Computed values

When Sr2PdPtO6 [P312, no. 149] is calculated with DFT-LDA, the calculated band gap is 1.23 eV.
When MgIn2Se4 [I-42m] is calculated with HSE06 hybrid DFT, the calculated band gap is 1.98 eV.
We ran HSE06+D3(BJ) on Sc2O2BrI [P4mm] and found that its calculated band gap is 3.16 eV.
We ran LDA (VWN) on antifluorite Rb2S [Fm-3m] and found that its calculated band gap is 1.72 eV.
We ran HSE06 hybrid DFT on Ir3Co2 [I4/mmm] and found that its calculated band gap is 0.00 eV.
We ran r2SCAN+rVV10 on ZrNi2Cd3 [P6/mmm, no. 191] and found that its calculated band gap is 0.00 eV.
When Ta3WAs4 [C2, no. 5] is calculated with HSE06 hybrid DFT, the calculated band gap is 0.00 eV.
We ran HSE06 hybrid DFT on HgMoO4 [C2/c, no. 15] and found that its calculated band gap is 3.53 eV.